When the HfTi₄C₅(1 1 0) surface (I4/mmm, no. 139) (film 4.4 angstroms in thickness) is calculated with r2SCAN+rVV10, the work function is 3.63 eV.
We ran r2SCAN on the MgLaNi₂Ga₂(11-20) surface (P-3m1, no. 164) (film 6.3 angstroms in thickness) and found that its work function is 3.89 eV.
When the Pd₂Ni₃(10-11) surface (R-3m, no. 166) (film 9.0 angstroms in thickness) is calculated with r2SCAN, the work function is 4.65 eV.
We ran HSE03 on the (11-20) surface of Ru2PtNiAl4 (R-3m) (6.3 Å film) and found that its work function is 4.85 eV.
When the Ni₃Sb₂As₂(0 1 0) surface (P2₁/c, no. 14) (film 6.4 angstroms in thickness) is calculated with HISS, the work function is 4.98 eV.
We ran r2SCAN on a (100) surface slab of SrPd₂Si₂ (approximately 8 Å thick, with Pt on the outermost Pd sites) and found that its work function is 3.86 eV.
We ran AM05 on the ZrAuAl₂(0 0 1) surface (Cmcm, no. 63) (film 13.4 angstroms in thickness) and found that its work function is 3.95 eV.
We ran PBEsol on the Ir₄Al(1 0 0) surface (I4/m, no. 87) (film 9.0 angstroms in thickness) and found that its work function is 4.94 eV.
We ran PBEsol on the (100) surface of BaAu2AgGa (I-4m2) (6.7 Å film) and found that its work function is 3.60 eV.
When the Sc₃Ru₂Co(1 0 1) surface (P4/mmm, no. 123) (film 11.9 angstroms in thickness) is calculated with r2SCAN+rVV10, the work function is 3.58 eV.
When the (11-20) face of SrGe₂ (strontium digermanide) (R-3m, no. 166) (film 6.2 angstroms in thickness) is calculated with r2SCAN, the work function is 3.17 eV.
We ran GAM on the Ag₂ZnIn(1 0 0) surface (I4/mmm, no. 139) (film 6.2 angstroms in thickness) and found that its work function is 4.02 eV.
We ran HSE03 on the Sc₃Mn₂PdGe₃(0 1 0) surface (Amm2, no. 38) (film 11.3 angstroms in thickness) (remark: not the ground state; doubtful) and found that its work function is 3.49 eV.
When the CaMgIn(1 0 0) surface (P4/nmm, no. 129) (film 13.4 angstroms in thickness) is calculated with rVV10, the work function is 3.43 eV.
We ran PBEsol on a (110) surface slab of LaSc₂Al₃ (thickness ≈ 12 Å, indices referred to the ordered cell, Zn substituted for the outermost Al) and found that its work function is 3.41 eV.
We ran PBEsol on the LaIrZn(0 0 1) surface (Pnma, no. 62) (film 12.3 angstroms in thickness) and found that its work function is 2.62 eV.